Simulation summary

At the RPBE//rev-vdW-DF2 level, the reaction Rh(CH2CHCH2)* → Rh* + CH2CHCH2* on Rh(111) shows an ETS − EIS, with the adsorbed reactant as initial state of 0.82 eV. At the r2SCAN+rVV10 level, the short-circuited VN(111)/wz-Al₀.₆₇Sc₀.₃₃N(0001)/VN(111) heterostructure with each electrode terminated by its N plane (t = 8 cation layers, ordered zigzag chains of minority cations, VN (B1) strained to film, monodomain, abrupt interfaces, layers numbered along +P) (remark: not checked against measurements; an electrode reconstructed) shows a Bader charge averaged over the cations in cation plane 7 of 2.23 e and a Bader charge averaged over the cations in cation plane 8 of 2.25 e. At the DFT-PBEsol level, cubic TiN (titanium nitride) (Fm3̄m) (stretched along [111], otherwise unconstrained) (remark: the same calculation in r2SCAN missed its lab check; in r2SCAN an instability sets in before the peak) shows a tensile σ_ideal (first true-stress peak) of 109.6 GPa. At the transition-state theory on CCSD(T)//PBE0-D3(BJ) level, the gas-phase reaction Ti(NEtMe)(OMe)3 → Ti(NHMe)(OMe)3 + C2H4 (remark: not checked against measurements) shows a base-10 logarithm of the high-pressure limiting rate constant (in s⁻¹) at 200 °C of -17.5, a base-10 logarithm of the high-pressure limiting rate constant (in s⁻¹) at 300 °C of -12.1 and a base-10 logarithm of the high-pressure limiting rate constant (in s⁻¹) at 400 °C of -8.3. At the PBEsol at r2SCAN's lattice level, the Ge(Ga)-Nᵢ associate in wurtzite GaN (P6₃mc) (Cs geometry, charge q = 0) shows a N–N bond length at the defect of 1.421 angstrom. According to transition-state theory on rev-vdW-DF2//r2SCAN+rVV10, the reaction O-Hf(C5H5)(NMe2)2* + iPrOH → O-Hf(C5H5)(NMe2)(OiPr)* + HNMe2 (co-reactant's ligand exchange; following O-H* + HfCp(NMe2)3 → O-Hf(C5H5)(NMe2)2* + HNMe2; the grafted Hf is bonded to one O of the surface) on silanol-terminated SiO₂(101) in the α-cristobalite structure, αOH = 4.9 OH/nm² (single silanols only) (1.63 nm² surface cell) (remark: r2SCAN+rVV10 missed its lab check on barriers; a higher saddle may lie on the way; a lower path may exist) has a common logarithm of the rate constant in s⁻¹ for the adsorbed reactant to cross the barrier at 100 °C of 1.7, a common logarithm of the rate constant in s⁻¹ for the adsorbed reactant to cross the barrier at 200 °C of 4.1, a common logarithm of the rate constant in s⁻¹ for the adsorbed reactant to cross the barrier at 300 °C of 5.6 and a common logarithm of the rate constant in s⁻¹ for the adsorbed reactant to cross the barrier at 400 °C of 6.7. At the rev-vdW-DF2//r2SCAN+rVV10 level, the reaction [C2H3O2]* + HfCp(OMe)3 → OMe* + [C2H3O2]Hf(C5H5)(OMe)2 (HfCp(OMe)3 = (cyclopentadienyl)trimethoxohafnium) at a full inhibitor layer of acetic acid (bound by AcOH + NH2* → C2H3O2* + NH3; 4.3 per nm²) on a-Si₃N₄ with 4.3 NH₂/nm² and 4.3 NH/nm² (1.16 nm² supercell) (remark: not checked against measurements; a higher saddle may lie on the way; from a constrained structure, not a true saddle; its edge-sharing tetrahedra may be unusually reactive; one patch of a glass that a learned potential made; the slab has a lower form) shows an energy of the transition state with respect to the separated reactants of 0.78 eV and a reaction barrier from the adsorbed state of 1.38 eV. According to ωB97M-V/SMD//B3LYP-D4, the fourth transition state in the aqueous cleavage of the Si-N bond of Si(NHSiH3)2F-NHSiH3 (a cluster model of silicon nitride) by F⁻ (3 further explicit waters, etchant at 1 mol/L, associative path; at this point: Si-N breaks) has a Si-N Wiberg bond order (bond to the leaving group) of 0.18, an IAO partial charge of the central Si of 1.82 e and a net atomic charge of the leaving N from IAO population analysis of -0.97 e. According to DFT-PBEsol, diffusion of the Si self-interstitial along the Σ5 (310)[001] symmetric tilt grain boundary in fluorite NiSi2 (remark: not checked against measurements; the defect's lowest form includes an antisite, and might come apart) has a barrier height for diffusive migration along [001] of 0.91 eV. According to G₀W₀@r2SCAN + r2SCAN relaxation energies, La on Si's site in diamond cubic Si (Fd-3m) (remark: not converged with the cell's size; less sure for a partly filled d or f shell; a charge may not be stable; not checked against measurements) has a (+1/0) defect level above the top of the valence band of 0.68 eV and a (0/−1) defect level above the top of the valence band of 0.91 eV. At the DFT-r2SCAN level, a Ga atom (bonded to 4 O; 3.65 Å from the defect) at an O vacancy holding two H (charge 0; as two H on metals; the missing O was bonded to 2 Ga and 1 Zn; nearest metals Ga at 1.7 Å, Ga at 1.9 Å, Zn at 3.4 Å, In at 3.9 Å and Ga at 4.1 Å) in amorphous InGaZnO4 of low density (5.24 g/cm³) (remark: not checked against measurements; a learned potential made the glass; with the core hole its sign may differ) shows an initial-state Ga 1s binding energy relative to the average for gallium in the defect-free film of 0.11 eV and a Ga 1s BE shift (initial state only, same atom, defective minus pristine) of 0.07 eV. According to DFT-r2SCAN, the (111) coherent twin boundary in cubic ZnSe (zinc selenide) (F4̄3m) (rotational twin, εzz = +3% (z normal to the twin plane), with the work term at that fixed stress included, one twin every 34 Å) (remark: not checked against measurements; a shift away from the gap comes only from the repetition) has a calculated narrowing of the energy gap Eg of -0.002 eV, a valence band maximum relative to that of the perfect crystal of 0.003 eV and a conduction-band-edge shift with respect to the defect-free crystal, ΔE_CBM of 0.005 eV.